AlAs, -2% isotropic strain within the (001) plane | PBE | lowest q = 0 optical phonon frequency ν_opt (minus sign if imaginary) 353.4 cm-1